Computed values

| formula | symmetry | system | functional | remark | result |
|---|---|---|---|---|---|
| δ-MoN | P63mc | W substituting for Mo (site 2 of 2), 12.5% W | PBEsol | - | lattice parameter a 5.686 Å; c lattice constant 5.636 Å; average distance from the impurity site to the 6 nearest atoms 2.153 Å; relative change in mean atomic volume 0.193 % |
| GaBP2 | P3m1 | neutral P on the Ga site (P_Ga), 36 atoms per supercell, pure elements as reference | revTPSS | doubtful: it includes the strain energy of another functional's geometry | formation enthalpy 1.69 eV |
| VO2(R) | - | (100)-oriented surface, 13.7 Å thick layer | HSE03 | - | net spin moment 0.33 μB/atom |
| La2SeO6 | C2/c | - | AM05 | - | conduction-band effective mass 0.71 m₀ |